Simulation summary

At the r2SCAN+rVV10 level, C₁₂H₁₄N₆O (Cc) shows a distance to the convex hull of 300 meV per atom, an atomization energy per atom of 4.74 eV per atom and a D_calc of 1.39 g/cm^3. According to r²SCAN, MgZr₃Co₄ (R3̄m) has a real part of the dielectric constant at a wavelength of 633 nm of 8.9 and a dielectric loss factor ε″ at 633 nm wavelength of 21. At the r²SCAN level, SrCuCmS₃ (Cmcm) shows a mh* (∥ a) of 1.0 m0, a hole effective mass along the c axis of 1.7 m0 and an effective hole mass parallel to b of 2.6 m0. According to r²SCAN, MgPt2In (P4/mmm) has an electronic DOS at the Fermi energy of 0.23 per eV per atom. According to HSE, Rb₂VF₅ (P4/mmm) has a theoretical smallest direct gap of 3.79 eV. At the r²SCAN level, Ni2Pt3Cu (P4/mmm) shows a 3d-projected electron count per Ni site in the occupied bands of 8.7, a Ni 3d-band center vs. EF (occupied states) of -2.16 eV, a 5d-projected electron count per Pt site in the occupied bands of 9.0, a Pt 5d-band center vs. EF (occupied states) of -3.53 eV, a 3d-projected electron count per Cu site in the occupied bands of 9.7 and a Cu 3d-band center vs. EF (occupied states) of -2.48 eV. According to r2SCAN+rVV10, HfVSe₄ (C2/m) has an elastic stiffness constant C44 of 34.3 GPa, an elastic stiffness constant C55 of 24.2 GPa, an elastic stiffness constant C66 of 13.9 GPa, an elastic stiffness constant C15 of -10.2 GPa, an elastic stiffness constant C25 of -1.8 GPa and an elastic stiffness constant C35 of -22.9 GPa. According to r²SCAN, Pd2As (Amm2) has an imaginary dielectric function ε2 (interband only) at 3 eV of 14 and an imaginary dielectric function ε2 (interband only) at 5 eV of 7.7. At the r²SCAN level, La₃CuAl₃ (C2/m) shows a 5d-projected electron count per La site in the occupied bands of 2.4, a La 5d-band center vs. EF (occupied states) of -1.61 eV, a 4f-projected electron count per La site in the occupied bands of 0.1, a La 4f-band center vs. EF (occupied states) of -1.11 eV, a 3d-projected electron count per Cu site in the occupied bands of 9.7 and a Cu 3d-band center vs. EF (occupied states) of -3.11 eV. At the r²SCAN level, Ce₆Mg₂₃Sb (Fm3̄m) shows a spectral position of the reflectivity minimum of 420 nm and a dip reflectivity R_dip of 58 %. At the r²SCAN level, ordered Sc₂Ge₀.₅Si₀.₅C (P6̄m2) shows a hyperbolic spectral bandwidth Δ(ħω) of 0.69 eV and a mean imaginary dielectric constant ε₂ due to interband transitions at wavelengths of 800 to 2500 nm of 6.9. At the r2SCAN+rVV10 level, ordered W₀.₇₅Mo₀.₂₅Te₁.₅Se₀.₅ (P6̄m2) shows a mh (∥ ab) of 0.54 m0 and a hole effective mass along the c axis of 13 m0. According to r²SCAN, MgAg6Ga2 (C2/m) has a Drude plasma frequency of 7.21 eV, a r.m.s. Fermi speed of 11.3 ×10⁵ m/s, a resistivity–mean free path product (ρλ) of 10.9 ×10⁻¹⁶ Ω m², a lowest plasma frequency ωp of 6.97 eV, a plasma frequency along the direction where it is highest of 7.51 eV and a ρ × λ (best axis) of 10.2 ×10⁻¹⁶ Ω m². According to r²SCAN, the 119Sn Mössbauer spectrum of In₃SnO₆ (R3̄) has a mean IS (vs. CaSnO₃ or SnO₂) of 0.56 mm/s. According to r2SCAN+rVV10, Ti₂Te₃ (P3̄1c) has an electronic DOS at the Fermi energy of 0.46 per eV per atom. At the r²SCAN level, Cu₂GeF₆ (P4₂/mnm) shows a main component Vzz of the EFG tensor at Cu of 1.43 ×10²¹ V/m², an asymmetry parameter η of the Cu EFG tensor of 0.28, a Cu quadrupolar coupling constant CQ (absolute value) of 7.59 MHz, a highest Cu NQR frequency of 3.84 MHz, a main component Vzz of the EFG tensor at Ge of 0.46 ×10²¹ V/m² and an asymmetry parameter η of the Ge EFG tensor of 0.22. At the r2SCAN+U level, Li4CoMnO6 (C2) shows an energy offset ΔE to the next same-spin valence band of 0.03 eV. According to r²SCAN, KNaAmF₆ (P1̄) has an Am magnetic moment of 4.55 μ_B. According to r2SCAN+rVV10, AgSe3I (Pmna) has a main component Vzz of the EFG tensor at Ag of 2.12 ×10²¹ V/m², an asymmetry parameter η of the Ag EFG tensor of 0.88, a main component Vzz of the EFG tensor at I of 24.1 ×10²¹ V/m², an asymmetry parameter η of the I EFG tensor of 0.63, an I quadrupolar coupling constant CQ (absolute value) of 401 MHz and a highest I NQR frequency of 113 MHz. At the r²SCAN level, ordered Au₂Ga₀.₅Al₀.₅ (P4/mmm) shows a maximum ρλ over the transport axes of 15.3 ×10⁻¹⁶ Ω m². At the r²SCAN level, Sr2Mg6Sn3 (P-62m) shows a bare intraband plasma frequency ħω_p of 2.43 eV, a lowest principal unscreened plasma frequency of 1.86 eV, an energy of the lowest plasmon mode of 11.43 eV, a total solar absorptance of an opaque surface of 49 %, a daylight transmission at 10 nm thickness of 19 % and a hyperbolic spectral bandwidth Δ(ħω) of 0.00 eV. At the HSE level, Rb3YPu2Se6 (C2/m) shows a theoretical smallest direct gap of 2.58 eV. According to r²SCAN, Zr₅CrSb₂ (I4/mcm) has a theoretical bandgap energy of 0.0 eV. At the r2SCAN+U+rVV10 level, RbVBr3 (P63/mmc) shows a V quadrupolar coupling constant CQ (absolute value) of 0.328 MHz, a highest V NQR frequency of 0.070 MHz, a main component Vzz of the EFG tensor at Br of -12.4 ×10²¹ V/m², an asymmetry parameter η of the Br EFG tensor of 0.56, a Br quadrupolar coupling constant CQ (absolute value) of 92.8 MHz and a highest Br NQR frequency of 48.8 MHz. According to HSE, ordered K₀.₅Li₀.₅GaH₄ (R3̄) has a theoretical bandgap energy of 6.1 eV. At the r2SCAN+rVV10 level, Sr2Sb2O2Te3 (C2/m) shows a ⟨V_Bader⟩(Sr) of 18.8 Å3, a ⟨V_Bader⟩(Sb) of 24.1 Å3, a ⟨V_Bader⟩(O) of 15.6 Å3 and a ⟨V_Bader⟩(Te) of 41.8 Å3. According to r2SCAN+rVV10 shifted to the HSE06 gap, MoSeS (P3̄m1) has a theoretical E_onset − Eg of 0.70 eV, a photon energy hν at the 10 per micron onset of direct absorption of 2.09 eV and an ideal solar cell efficiency for a 0.5 μm thick absorber with direct absorption only of 13.4 %. According to r²SCAN, La₂CuPtO₆ (C2/m) has an electron effective mass at 2° from the c axis of 2.8 m0 and an electron effective mass along the b axis of 2.9 m0. At the r²SCAN level, Ba2Mg6Ga3 (P-62m) shows a Drude plasma frequency of 3.19 eV, a r.m.s. Fermi speed of 4.12 ×10⁵ m/s, a resistivity–mean free path product (ρλ) of 21.1 ×10⁻¹⁶ Ω m², a lowest plasma frequency ωp of 2.26 eV, a plasma frequency along the direction where it is highest of 4.51 eV and a ρ × λ (best axis) of 11.0 ×10⁻¹⁶ Ω m². At the r²SCAN level, Ca₃Au₄Al₄ (Immm) shows a modulus of rigidity of 31.6 GPa, an elastic modulus of 84.0 GPa, a Poisson's ratio ν of 0.33, a D_calc of 7.48 g/cm^3, a hydrostatic bulk modulus of 81.9 GPa and a Ranganathan–Ostoja-Starzewski anisotropy index of 1.3. According to r2SCAN+rVV10 shifted to the HSE06 gap, Cs2Ac2NpSe6 (C2/m) has a theoretical E_onset − Eg of 0.20 eV, a photon energy hν at the 10 per micron onset of direct absorption of 3.85 eV, a 589 nm absorption coefficient due to k-conserving transitions of 0.00 per μm and an ideal solar cell efficiency for a 0.5 μm thick absorber with direct absorption only of 8.0 %. According to r²SCAN, Mg5Rh2 (R-3m) has a Rh 4d projected DOS at the Fermi level (states/eV per Rh atom) of 0.20.